Computed values

1. Sr4HgF10 (space group I4/m, no. 87): r²SCAN absolute value of the nuclear quadrupole coupling constant of mercury 1.13 MHz, highest nuclear quadrupole resonance frequency of mercury 0.565 MHz
2. VRhPt (space group C2/m): r2SCAN + spin-orbit coupling MCA constant 0.67 MJ/m³, MAE 0.18 meV per magnetic atom
3. NaGaGe (space group P6_3/mmc, no. 194): r2SCAN shifted to the HSE06 gap 589 nm absorption coefficient due to k-conserving transitions 44 per μm
4. amorphous Co76Zr19Cr5: r²SCAN (remark: a learned potential made the glass; the density missed its lab check) mean coordination by solid-angle shells 12.410, mean bond length by solid-angle shells 2.652 Å